[HSE06+D3(BJ)] C₄S₆ [P2₁/c]: calculated electronic band gap = 2.35 eV
[GW (G0W0 from HSE06)] SrS₃ [P-42₁m]: calculated electronic band gap = 3.37 eV